- α-cristobalite SiO2(101) with 4.9 single silanols per nm², band of the skeletal bend at C bonded to O and Ru (mixed with the skeletal bend at Ru bonded to seven C and O; the 3rd highest in wavenumber of 3 such; one mode per cell) at the reacting site before the step O-Ru(C5H5)(CO)2* + H2O → O-Ru(OH)(CO)2* + CpH (earlier: RuCpEt(CO)2 binds at O-H and loses Et as C2H6), 1.6 nm² cell: DFT-PBEsol (remark: not checked against measurements) infrared intensity (per cell, field normal to the surface) 5.1 km/mol
- hydrogen-terminated silicon (100)-(2×1) with one hydrogen atom at each end of every dimer, band of the symmetric Mo-O stretch of O bonded to Mo (one mode per cell) at the reacting site after the step Si-H* + MoO2Cl2 → Si-MoO2Cl* + HCl, 1.2 nm² surface cell: DFT-PBEsol (remark: not checked against measurements; another conformer than in r2SCAN+rVV10; the product may have lower forms) infrared intensity (per cell, field normal to the surface) 17 km/mol
- (0001) face of beta-Si₃N₄ carrying 6.0 NH₂ sites and 6.0 NH sites per nm², band of the symmetric N-H stretch of hydrogen-bonded NH2 bonded to Hf and Si (one mode per cell) at the reacting site after the step N-HfCl3* + N2H4 → N-HfCl2(NHNH2)* + HCl (earlier: HfCl4 binds at N-H and loses Cl as HCl), 1.5 nm² surface cell: r2SCAN+rVV10 (remark: not checked against measurements; the product may have lower forms) infrared intensity (per cell, field normal to the surface) 11 km/mol